* a free-standing (001) film of 6 cation layers cut from polar orthorhombic (Pca21) Hf0.5Zr0.5O2, polar axis c, Hf and Zr in alternate planes, 1×2 cell, with 2 × (OH⁻ added on the positive face and H⁺ added on the negative face), doped with 1 Zn for Hf and 1 O vacancy per 53 Å² cell, dopants in the outermost cation layer at the polarization's negative face: one-shot HSE06 on r²SCAN+rVV10 orbitals and geometries (remark: the same calculation in r2SCAN+rVV10 missed its lab check; includes a lasting rearrangement of the host; the doped film is only metastable with the dopants in the middle; includes a rearrangement of a face with the dopants in the middle) dopant segregation energy referenced to the mid-film site, negative when segregation is favored -1.165 eV per Zn